gas-phase dissociative electron attachment e⁻ + Sc(NH2)(NEtMe)2 → Sc(NH2)(NEtMe)⁻ + NEtMe | PBE0-D3(BJ)//ωB97X-D3(BJ) (remark: not checked against measurements) | reaction threshold energy from thermochemistry at 0 K 3.07 eV
Ru on W's site beside an adatom of H in free-standing monolayer 2H-WS2 | HSE06 (remark: a hybrid suits the metal reservoir poorly; not checked against measurements) | formation energy when neutral (from hcp Ru, H2 gas and bcc W) 2.96 eV
P-4m2 phase of Si3Ge with antimony substituted for 1.56% of its germanium atoms (1.9×10²⁰ dopants per cm³), chemically ordered alloy, periodic neutral impurities, r2SCAN lattice of the undoped host, spin-orbit coupling neglected | LAK on r2SCAN geometries (remark: not checked against measurements; the sampled k-points may miss some valleys) | electron Fermi energy referenced to the conduction band edge 0.209 eV
dissociation of adsorbed HCOOH into adsorbed HCOO and H on Ru(0001) with 1.3 preadsorbed Cp ligands per nm², cell cross-section 1.59 nm^2 | RPBE//rev-vdW-DF2 (remark: not checked against measurements) | ΔE_rxn (species adsorbed separately) -1.00 eV
thermal ALD process for TiN with Ti(CH3)Cl3 as the first precursor and (CH3)3CNH2 as the second reactant on N- and Ti-co-terminated TiN(100), doses: 10 Pa for 2 s then 100 Pa for 10 s, with 5 s purges | a mean-field microkinetic model on RPBE//rev-vdW-DF2 (worse than guessing on published processes) (remark: this model missed its lab check; the model lacks some of a nitride's states, so a lack of growth may be false; growth from the precursor alone may be false; the model has no sink for the precursor's carbon, so any that stays limits growth; no growth of TiN, with solid C favoured; that may be false, as this functional puts deposition too far uphill) | net N deposition per ALD cycle at 200 °C 0.00 atoms/nm² | net Ti deposition per ALD cycle at 200 °C 0.00 atoms/nm² | net N deposition per ALD cycle at 300 °C 0.00 atoms/nm² | net Ti deposition per ALD cycle at 300 °C 0.00 atoms/nm²
gaseous VCl3(NiPr2)⁺, singlet, cation of: trichloro(diisopropylamido)vanadium | ωB97X-D3(BJ) (remark: the ion is at best metastable) | shortest central atom–ligand distance d(V–Cl) 2.064 Å | largest V–Cl separation between centre and ligand 2.100 Å | d(V–N) 1.712 Å | min ∠Cl-V-Cl 109 ° | ∠(Cl–V–Cl)_max 111 ° | Cl-V-N bond angle (min.) 108 °
alpha-Al2O3 in R-3c, Zr on Al's site, neutral, 1 unpaired electron, 1e20 defects/cm³ | HSE06 (partly with r2SCAN force constants) + T-matrix and Boltzmann transport (remark: the same calculation in r2SCAN missed its lab check; leaves out scattering by the defect's spin or reorientation) | 300 K lattice thermal conductivity k⊥c 26.1 W m-1 K-1 | κL ∥ c at 300 K 26.5 W m-1 K-1
gaseous NbO2, name: niobium dioxide | binary-encounter-Bethe (BEB) theory on G0W0 levels//ωB97X-D3(BJ) (remark: not checked against measurements) | maximum total EI cross section 8.49 Å² | electron ionization (EI) cross-section peak energy 82 eV
amorphous Ga-Zn oxide (Ga:Zn = 5:1), O atom (bonded to 2 Ga and 1 Zn; 2.53 Å from the defect) at interstitial H (charge +1; as a hydroxyl; nearest metals Ga at 2.3 Å, Zn at 2.3 Å, Ga at 2.6 Å, Ga at 2.7 Å and Ga at 2.8 Å) | HSE06 on r2SCAN geometries (remark: such values missed their lab check; a learned potential made the glass; includes a lasting rearrangement of the glass) | oxygen-17 quadrupolar coupling C_Q 6.02 MHz
wurtzite BeO in P63mc, interstitial B, in the lowest form on its migration path | HSE06 (remark: depends on the cell's size; not checked against measurements) | lowest principal elastic dipole moment at charge +3 and EF = Ev (positive sign: defect expands the lattice) 0.2 eV | intermediate principal component of the defect elastic dipole in charge state +3, Fermi energy at the valence-band maximum, positive for a defect that expands the host 3.9 eV | largest eigenvalue of the defect force-dipole tensor at charge +3, with the Fermi level at the valence band edge (positive when the defect expands the lattice) 21.1 eV
otherwise Cl-passivated Si(001)-(2×1) surface, band of the bend of SiH bonded to two Cl and Si (the higher in wavenumber of 2 such; one mode per cell) at the reacting site after the step SiHCl3(g) → SiHCl2* + Cl* (at the two atoms of one dimer (bare Si and bare Si)), supercell cross-section 2.4 nm² | r2SCAN+rVV10 (remark: the product may have lower forms) | band position (harmonic approximation) 795 1/cm
ordered Hf0.5Zr0.5O2 in Pc, complex formed by a W-on-Hf substitution and an Al-on-Hf substitution, polar orthorhombic phase, Hf and Zr in alternate (001) planes, charge -1, spin 1, about C1 symmetry, nucleus: W with 7 O at 1.98 to 2.31 Å, part of the defect and with the most spin | DD-PBE0 on HSE06 geometries | net spin within the atom's Voronoi cell 1.496 electrons
wurtzite gallium(III) nitride, complex formed by a S-on-N substitution and a Fe-on-Ga substitution, global-minimum configuration found for each charge state | r²SCAN (remark: not checked against measurements) | lowest principal elastic dipole moment at charge +1 and EF = Ev (positive sign: defect expands the lattice) 12.8 eV | intermediate principal component of the defect elastic dipole in charge state +1, Fermi energy at the valence-band maximum, positive for a defect that expands the host 18.1 eV | largest eigenvalue of the defect force-dipole tensor at charge +1, with the Fermi level at the valence band edge (positive when the defect expands the lattice) 18.1 eV
the aqueous cleavage of the Ge-Si bond of Ge(SiH3)2(OH)-SiH3 (a cluster model of SiGe) by water (helped by NH3), 3 further explicit waters, etchant at 1 mol/L, associative path | ωB97M-V/SMD//B3LYP-D4 (remark: this method missed its lab check; no saddle was found, so a constrained structure stands in for it) | electronic energy of the germanium–silicon bond cleavage transition state (TS2) referenced to the infinitely separated reactants 58.5 kJ/mol
α-calcium difluoride, complex formed by a missing Ca atom and a Ni-on-Ca substitution, minimum-energy geometry along the jump path | HSE06 (remark: a rival form or path lies close; the supercell may bias an open shell's anisotropy; not checked against measurements) | lowest principal elastic dipole moment at charge -2 and EF = Ev (positive sign: defect expands the lattice) 1.9 eV | intermediate principal component of the defect elastic dipole in charge state -2, Fermi energy at the valence-band maximum, positive for a defect that expands the host 5.9 eV | largest eigenvalue of the defect force-dipole tensor at charge -2, with the Fermi level at the valence band edge (positive when the defect expands the lattice) 10.7 eV
low-k OSG Si-O scission by F⁻(aq) with NH4⁺(aq) (cluster model Si(OSiH3)(CH3)2-OSiH3), microsolvated by 3 additional H2O, c(preassociated etchant) = 1 mol/L, associative path | ωB97M-V/SMD//B3LYP-D4 (remark: this method missed its lab check) | gas-phase electronic term ΔE‡_gas of the Gibbs energy of activation at 25 °C -26.1 kJ/mol | continuum solvation contribution to ΔG‡ at 25 °C 36.1 kJ/mol | zero-point component ΔE_ZPE of the Gibbs activation energy at 25 °C 8.9 kJ/mol | thermal enthalpy contribution to the Gibbs free energy of activation at 25 °C -2.1 kJ/mol | −TΔS contribution to ΔG‡ at 25 °C 61.3 kJ/mol
β-gallia, Pd-on-Ga substitution, charge -1, spin 1, on the Ga site with 6 O at a mean 2.00 Å, about Cs symmetry, nucleus: O with 2 Ga at 1.80 to 1.89 Å and 1 Pd at 2.16 Å, 2.16 Å from the atom with the most spin, mean of 2 alike | HSE06 | atomic p spin population ρp (PAW sphere) 0.084 electrons
Si on Ga's site with added H near the interface of SiO2 on the polar faces of GaN, in the GaN, 3.3 Å away from interface 1 with SiO2, gallium face (0001) | HSE06 (remark: one site in one model; shallow levels aren't counted; its depth differs with its charge) | preferred charge state in the p-type limit (Fermi level at the GaN VBM) 2 e | most stable defect charge when the Fermi energy is at the bottom of the GaN conduction band 0.00 e
MgZnO2, Pmc2₁ phase, with 12.5% of Mg replaced by Mo (2.6 × 10^21 cm^-3), ordered alloy, periodic array of neutral dopants, at the undoped r2SCAN lattice, site symmetry 1, no spin-orbit coupling | HSE06 on r2SCAN geometries (remark: not checked against measurements; the host is distorted throughout the cell; another form is close in energy, and other methods may prefer it) | theoretical centroid of the second-lowest majority-spin impurity band in the band gap, measured from the valence band maximum 2.19 eV | theoretical bottom of the second-lowest majority-spin impurity band in the gap above the valence band edge 2.06 eV | theoretical top edge of the second-lowest spin-majority impurity band in the band gap relative to the valence band maximum 2.25 eV | filling of the second-lowest majority-spin impurity band in the gap 100 % | Mo-projected weight of the second-lowest majority-spin impurity band within the bandgap 65 % | proportion of the second-lowest in-gap impurity band localised on the neighbours of Mo (majority spin) 21 %
4H-carborundum, complex formed by F at an interstitial site and a missing Si atom, at the k site of Si, total magnetic moment 1 μ_B for q = -2 and 0 μ_B for q = -3 | r²SCAN (remark: such energies were too low in their lab check) | vertical photoionisation energy for electron release from charge state -3 0.32 eV | vertical PL energy, valence band hole captured by the defect at q = -3 2.29 eV
thermal ALD of CoSi on Co/Si-terminated CoSi(100) from CoH(PF3)4, then SiH2I2, doses: 10 Pa for 2 s then 100 Pa for 10 s, with 5 s purges | a mean-field microkinetic model on optB88-vdW//rev-vdW-DF2 (worse than guessing on published processes) (remark: this model missed its lab check; growth from the precursor alone may be false; some by-products' volatility is assumed; no growth of CoSi, with solid SiP favoured; that may be false, as this functional puts deposition too far uphill; not yet steady) | net Co deposition per ALD cycle at 300 °C 0.0098 atoms/nm² | net Si deposition per ALD cycle at 300 °C 0.020 atoms/nm²
diffusion of the Mo vacancy along the coincidence interface of tetragonal MoSi2(110) with Ti(0001), heterointerface cell of 4:9 surface cells at 0.1°, Ti lattice strained to fit by 2.8% and 2.5% | RPBE (remark: the same calculation in r2SCAN missed its lab check; an idealized interface; metastable, as the host can rebuild around the defect) | energy barrier to migration along [-111] 3.44 eV | Ea for in-plane migration perpendicular to [-111] 3.44 eV | lowest-direction migration energy relative to bulk -1.89 eV | migration barrier in the easiest direction minus the bulk's, plus the segregation energy -4.14 eV
α-cristobalite SiO2(101) with 4.9 single silanols per nm², band of the C-C stretch of CH3 bonded to C (mixed with the antisymmetric N-C stretch of CH2 bonded to C and N; rock of CH3 bonded to C; one mode per cell) at the reacting site after the step O-SiMe3* + SiH2(NEt2)2 → O-SiH2(NEt2)* + SiMe3(NEt2) (earlier: SiMe3(NMe2) binds at O-H and loses NMe2 as HNMe2), 1.6 nm² cell | r2SCAN+rVV10 (remark: not checked against measurements; the product may have lower forms) | IR intensity per cell from the dynamic dipole normal to the surface 7.0 km/mol
hydroxylated HfO2 (monoclinic) (-111), 2.3 terminal + 2.3 bridging OH/nm^2, reaction O-H* + O-Zr(NMe2)3* → (O)2Zr(NMe2)2* + HNMe2 (later ligand exchange; following O-H* + Zr(NMe2)4 → O-Zr(NMe2)3* + HNMe2; the grafted Zr is bonded to two O of the surface), periodic surface cell, 1.31 nm² | r2SCAN+rVV10 (remark: other bonds change too) | zero-point vibrational contribution to the energy of reaction to the separated products 0.00 eV